Simulation summary

- Pd3Tl2S2 [R-3m]: r²SCAN (ρλ)_max (worst transport axis) 25.8 ×10⁻¹⁶ Ω m²
- Zr2Ni2SnSb [I-42d]: r²SCAN (ρλ)_max (worst transport axis) 20.8 ×10⁻¹⁶ Ω m²